We ran r2SCAN on a Zn atom (bonded to 4 O; 2.75 Å from the defect) at interstitial H (charge -1; as a hydroxyl; nearest metals Zn at 2.5 Å, Zn at 2.5 Å, Zn at 2.6 Å, In at 2.6 Å and In at 2.6 Å) in amorphous In-Zn mixed oxide with a molar In-to-Zn ratio of 1:1 (remark: not checked against measurements; a learned potential made the glass; metals trap two of the electrons, and in HSE06 such forms are almost never as stable as charge +1; without the cell's charged background, about 0.2 eV higher per unit of positive charge; with the core hole its sign may differ) and found that its initial-state Zn 1s core-level binding energy shift relative to the Zn average in the defect-free film is 0.52 eV and its change in the atom's initial-state Zn 1s binding energy on introducing the defect is -0.33 eV.

We ran r2SCAN on a Zn atom (with a share of the trapped electrons; neighbours O at 1.93 and 1.98 Å; nearest metal Zn at 2.53 Å; 1.45 Å from the defect) at an O vacancy (charge 0; the missing O was bonded to 4 Zn; nearest metals Zn at 1.5 Å, Zn at 1.7 Å, Zn at 2.0 Å, Zn at 2.1 Å and Zn at 2.8 Å) in amorphous Ga-Zn mixed oxide with a molar Ga-to-Zn ratio of 1:5 (remark: not checked against measurements; a learned potential made the glass; with the core hole its sign may differ) and found that its initial-state Zn 1s core-level binding energy shift relative to the Zn average in the defect-free film is 1.38 eV and its change in the atom's initial-state Zn 1s binding energy on introducing the defect is 1.13 eV.

We ran r2SCAN on a Zn atom (bonded to 5 O; 3.86 Å from the defect) at an O vacancy (charge 0; the missing O was bonded to 1 In and 2 Ga; nearest metals Ga at 1.9 Å, In at 2.2 Å, Ga at 3.0 Å, In at 3.0 Å and Zn at 3.5 Å) in amorphous InGaZnO4 (remark: not checked against measurements; a learned potential made the glass; includes a lasting rearrangement of the glass; with the core hole its sign may differ) and found that its initial-state Zn 1s core-level binding energy shift relative to the Zn average in the defect-free film is 0.08 eV and its change in the atom's initial-state Zn 1s binding energy on introducing the defect is 0.11 eV.

When a Zn atom (bonded to 3 O and 1 H; to 4 O without the defect; 1.73 Å from the defect) at an O vacancy holding one H (charge +1; as H on metal; the missing O was bonded to 4 Zn; nearest metals Zn at 2.1 Å, Zn at 2.3 Å, Zn at 2.4 Å, Zn at 2.6 Å and Zn at 3.3 Å) in amorphous In-Ga-Zn oxide (In:Ga:Zn = 1:1:4) is calculated with r2SCAN (remark: not checked against measurements; a learned potential made the glass; includes a lasting rearrangement of the glass; without the cell's charged background, about 0.2 eV higher per unit of positive charge; with the core hole its sign may differ), the initial-state Zn 1s core-level binding energy shift relative to the Zn average in the defect-free film is 0.65 eV and the change in the atom's initial-state Zn 1s binding energy on introducing the defect is 0.38 eV.

When a Zn atom (bonded to 4 O; to 5 O without the defect; 2.65 Å from the defect) at interstitial H (charge +1; as a hydroxyl; nearest metals Zn at 2.4 Å, Zn at 2.5 Å, Ga at 2.6 Å, Zn at 2.7 Å and In at 2.7 Å) in amorphous 1:3:2 indium-gallium-zinc oxide is calculated with r2SCAN (remark: not checked against measurements; a learned potential made the glass; without the cell's charged background, about 0.2 eV higher per unit of positive charge; with the core hole its sign may differ), the initial-state Zn 1s core-level binding energy shift relative to the Zn average in the defect-free film is 0.15 eV and the change in the atom's initial-state Zn 1s binding energy on introducing the defect is 0.21 eV.

We ran r2SCAN on a Zn atom (bonded to 4 O; to 5 O without the defect; 3.08 Å from the defect) at an O vacancy (charge +2; the missing O was bonded to 2 Ga and 1 Zn; nearest metals Zn at 2.1 Å, Ga at 2.3 Å, Ga at 2.8 Å, Zn at 3.1 Å and In at 3.1 Å) in amorphous 2:1:2 indium-gallium-zinc oxide (remark: not checked against measurements; a learned potential made the glass; without the cell's charged background, about 0.2 eV higher per unit of positive charge; with the core hole its sign may differ) and found that its initial-state Zn 1s core-level binding energy shift relative to the Zn average in the defect-free film is 0.49 eV and its change in the atom's initial-state Zn 1s binding energy on introducing the defect is 0.18 eV.

We ran r2SCAN on a Zn atom (bonded to 4 O; 2.72 Å from the defect) at interstitial H (charge +1; as a hydroxyl; nearest metals Zn at 2.4 Å, Zn at 2.6 Å, Zn at 2.6 Å, Zn at 2.6 Å and Zn at 2.7 Å) in amorphous In-Zn mixed oxide with a molar In-to-Zn ratio of 1:2 (remark: not checked against measurements; a learned potential made the glass; the structure isn't a minimum in HSE06; without the cell's charged background, about 0.2 eV higher per unit of positive charge; with the core hole its sign may differ) and found that its initial-state Zn 1s core-level binding energy shift relative to the Zn average in the defect-free film is 0.23 eV and its change in the atom's initial-state Zn 1s binding energy on introducing the defect is 0.04 eV.

When a Zn atom (neighbours O at 1.88, 1.98 and 2.01 Å; H at 1.61 Å; nearest metal Zn at 3.15 Å; 1.61 Å from the defect) at an O vacancy holding one H (charge +1; as H on metal; the missing O was bonded to 1 Ga and 3 Zn; nearest metals Zn at 1.7 Å, Zn at 1.8 Å, Zn at 2.6 Å, Ga at 3.2 Å and Ga at 3.2 Å) in amorphous Ga-Zn mixed oxide with a molar Ga-to-Zn ratio of 1:1 is calculated with r2SCAN (remark: not checked against measurements; a learned potential made the glass; includes a lasting rearrangement of the glass; without the cell's charged background, about 0.2 eV higher per unit of positive charge; with the core hole its sign may differ), the initial-state Zn 1s core-level binding energy shift relative to the Zn average in the defect-free film is 0.44 eV and the change in the atom's initial-state Zn 1s binding energy on introducing the defect is 0.78 eV.

When a Zn atom (bonded to 4 O; 2.94 Å from the defect) at an O vacancy holding one H (charge -1; as H on metal; the missing O was bonded to 4 Zn; nearest metals Zn at 1.6 Å, Zn at 1.8 Å, Zn at 1.9 Å, Zn at 2.1 Å and Zn at 2.9 Å) in amorphous Ga-Zn mixed oxide with a molar Ga-to-Zn ratio of 1:2 is calculated with r2SCAN (remark: not checked against measurements; a learned potential made the glass; it may ionize in a larger cell; metals trap two of the electrons, and in HSE06 such forms are almost never as stable as charge +1; without the cell's charged background, about 0.2 eV higher per unit of positive charge; with the core hole its sign may differ), the initial-state Zn 1s core-level binding energy shift relative to the Zn average in the defect-free film is -0.05 eV and the change in the atom's initial-state Zn 1s binding energy on introducing the defect is 0.11 eV.

We ran r2SCAN on a Zn atom (bonded to 4 O; to 5 O without the defect; 3.45 Å from the defect) at interstitial H (charge -1; as a hydroxyl; nearest metals In at 2.5 Å, Zn at 2.6 Å, Ga at 2.6 Å, In at 2.6 Å and In at 3.0 Å) in amorphous In-Ga-Zn oxide (In:Ga:Zn = 2:1:1) (remark: not checked against measurements; a learned potential made the glass; it may ionize in a larger cell; metals trap two of the electrons, and in HSE06 such forms are almost never as stable as charge +1; includes a lasting rearrangement of the glass; without the cell's charged background, about 0.2 eV higher per unit of positive charge; with the core hole its sign may differ) and found that its initial-state Zn 1s core-level binding energy shift relative to the Zn average in the defect-free film is -0.06 eV and its change in the atom's initial-state Zn 1s binding energy on introducing the defect is -0.02 eV.

When a Zn atom (bonded to 5 O; 3.73 Å from the defect) at an O vacancy (charge 0; the missing O was bonded to 2 In, 1 Ga and 1 Zn; nearest metals In at 1.5 Å, In at 1.7 Å, Ga at 2.3 Å, Zn at 2.9 Å and Ga at 3.4 Å) in amorphous 3:1:2 indium-gallium-zinc oxide is calculated with r2SCAN (remark: not checked against measurements; a learned potential made the glass; includes a lasting rearrangement of the glass; with the core hole its sign may differ), the initial-state Zn 1s core-level binding energy shift relative to the Zn average in the defect-free film is 0.13 eV and the change in the atom's initial-state Zn 1s binding energy on introducing the defect is 0.01 eV.

We ran r2SCAN on a Zn atom (bonded to 4 O; 3.23 Å from the defect) at an O vacancy (charge +2; the missing O was bonded to 3 In and 1 Zn; nearest metals In at 2.1 Å, In at 2.2 Å, Zn at 2.3 Å, In at 2.7 Å and Zn at 3.2 Å) in amorphous In-Zn mixed oxide with a molar In-to-Zn ratio of 2:1 (remark: not checked against measurements; a learned potential made the glass; includes a lasting rearrangement of the glass; without the cell's charged background, about 0.2 eV higher per unit of positive charge; with the core hole its sign may differ) and found that its initial-state Zn 1s core-level binding energy shift relative to the Zn average in the defect-free film is 0.38 eV and its change in the atom's initial-state Zn 1s binding energy on introducing the defect is 0.46 eV.

When a Zn atom (bonded to 4 O; 3.91 Å from the defect) at an O vacancy holding one H (charge -1; as H on metal; the missing O was bonded to 1 In, 2 Ga and 1 Zn; nearest metals Ga at 1.3 Å, In at 1.7 Å, Zn at 2.7 Å, Ga at 3.1 Å and Zn at 3.3 Å) in amorphous 2:1:3 indium-gallium-zinc oxide is calculated with r2SCAN (remark: not checked against measurements; a learned potential made the glass; metals trap two of the electrons, and in HSE06 such forms are almost never as stable as charge +1; without the cell's charged background, about 0.2 eV higher per unit of positive charge; with the core hole its sign may differ), the initial-state Zn 1s core-level binding energy shift relative to the Zn average in the defect-free film is 0.03 eV and the change in the atom's initial-state Zn 1s binding energy on introducing the defect is 0.12 eV.

We ran r2SCAN on a Zn atom (bonded to 4 O; 2.47 Å from the defect) at an O vacancy holding one H (charge +1; as H on metal; the missing O was bonded to 2 In, 1 Ga and 1 Zn; nearest metals Ga at 1.9 Å, Zn at 2.5 Å, In at 2.7 Å, In at 3.1 Å and In at 3.6 Å) in amorphous 3:2:1 indium-gallium-zinc oxide (remark: not checked against measurements; a learned potential made the glass; without the cell's charged background, about 0.2 eV higher per unit of positive charge; with the core hole its sign may differ) and found that its initial-state Zn 1s core-level binding energy shift relative to the Zn average in the defect-free film is 0.81 eV and its change in the atom's initial-state Zn 1s binding energy on introducing the defect is 0.56 eV.

When a Zn atom (bonded to 4 O; 2.38 Å from the defect) at interstitial H (charge -1; as a hydroxyl; nearest metals Zn at 2.2 Å, Zn at 2.4 Å, Zn at 2.4 Å, Zn at 2.4 Å and Zn at 2.4 Å) in amorphous In-Zn oxide (In:Zn = 1:3) is calculated with r2SCAN (remark: not checked against measurements; a learned potential made the glass; it may ionize in a larger cell; metals trap two of the electrons, and in HSE06 such forms are almost never as stable as charge +1; without the cell's charged background, about 0.2 eV higher per unit of positive charge; with the core hole its sign may differ), the initial-state Zn 1s core-level binding energy shift relative to the Zn average in the defect-free film is 0.06 eV and the change in the atom's initial-state Zn 1s binding energy on introducing the defect is 0.20 eV.

We ran r2SCAN on a Zn atom (bonded to 4 O; 3.72 Å from the defect) at interstitial H (charge -1; as a hydroxyl; nearest metals Zn at 2.4 Å, Zn at 2.4 Å, Zn at 2.6 Å, Ga at 2.7 Å and Ga at 2.8 Å) in amorphous 1:3:6 indium-gallium-zinc oxide (remark: not checked against measurements; a learned potential made the glass; metals trap two of the electrons, and in HSE06 such forms are almost never as stable as charge +1; includes a lasting rearrangement of the glass; without the cell's charged background, about 0.2 eV higher per unit of positive charge; with the core hole its sign may differ) and found that its initial-state Zn 1s core-level binding energy shift relative to the Zn average in the defect-free film is 0.02 eV and its change in the atom's initial-state Zn 1s binding energy on introducing the defect is 0.11 eV.

We ran r2SCAN on a Zn atom (neighbours O at 1.90, 1.91, 1.98 and 2.11 Å; nearest metal In at 3.06 Å; 2.87 Å from the defect) at interstitial H (charge +1; as a hydroxyl; nearest metals In at 2.6 Å, In at 2.7 Å, Zn at 2.9 Å, In at 2.9 Å and In at 3.1 Å) in amorphous 3:1:1 indium-gallium-zinc oxide (remark: not checked against measurements; a learned potential made the glass; without the cell's charged background, about 0.2 eV higher per unit of positive charge; with the core hole its sign may differ) and found that its initial-state Zn 1s core-level binding energy shift relative to the Zn average in the defect-free film is 0.30 eV and its change in the atom's initial-state Zn 1s binding energy on introducing the defect is 0.42 eV.

We ran r2SCAN on a Zn atom (bonded to 4 O; 3.79 Å from the defect) at an O vacancy (charge 0; the missing O was bonded to 1 In and 2 Ga; nearest metals In at 1.4 Å, Ga at 2.0 Å, Ga at 2.5 Å, Zn at 3.5 Å and Ga at 3.5 Å) in amorphous 2:3:1 indium-gallium-zinc oxide (remark: not checked against measurements; a learned potential made the glass; with the core hole its sign may differ) and found that its initial-state Zn 1s core-level binding energy shift relative to the Zn average in the defect-free film is 0.21 eV and its change in the atom's initial-state Zn 1s binding energy on introducing the defect is -0.06 eV.

When a Zn atom (bonded to 5 O; 2.47 Å from the defect) at interstitial H (charge -1; as a hydroxyl; nearest metals Zn at 2.5 Å, Ga at 2.5 Å, In at 2.8 Å, Zn at 2.8 Å and In at 3.0 Å) in amorphous 2:2:1 indium-gallium-zinc oxide is calculated with r2SCAN (remark: not checked against measurements; a learned potential made the glass; metals trap two of the electrons, and in HSE06 such forms are almost never as stable as charge +1; without the cell's charged background, about 0.2 eV higher per unit of positive charge; with the core hole its sign may differ), the initial-state Zn 1s core-level binding energy shift relative to the Zn average in the defect-free film is 0.26 eV and the change in the atom's initial-state Zn 1s binding energy on introducing the defect is 0.21 eV.

We ran r2SCAN on a Zn atom (bonded to 5 O; to 4 O without the defect; 3.60 Å from the defect) at an O vacancy holding two H (charge 0; as two H on metals; the missing O was bonded to 3 In; nearest metals In at 2.0 Å, In at 2.4 Å, In at 2.5 Å, In at 2.6 Å and In at 3.1 Å) in amorphous 5:1:6 indium-gallium-zinc oxide (remark: not checked against measurements; a learned potential made the glass; includes a lasting rearrangement of the glass; with the core hole its sign may differ) and found that its initial-state Zn 1s core-level binding energy shift relative to the Zn average in the defect-free film is 0.06 eV and its change in the atom's initial-state Zn 1s binding energy on introducing the defect is -0.18 eV.